At the r²SCAN+U level, Magnéli phase V₄O₇ shows a bulk modulus K of 217 GPa.

At the DFT-r2SCAN level, ZrFe₅Si₃ (space group P4/mmm) shows a bulk modulus K of 166 GPa.